Computed values

PET-OMat-S (machine-learned potential) run on Cd5SSeTe3 in R3m finished: average volume per atom = 33 A^3/atom
DFT (PBEsol) run on Rh3Cu4 in I4/mmm finished: average volume per atom = 12 A^3/atom